PBEsol gives a magnesium substitutional on gallium (Mg(Ga)) (site 2 of 3) in AlGa2Sb3 [Pmm2] (25% Mg) a theoretical gap between filled and empty levels of 0.000 eV. PBEsol gives the (100) face of terbium cobaltite (TbCoO3) [Pnma] (5.5 Å film) a net magnetic moment of 1.60 μB/atom.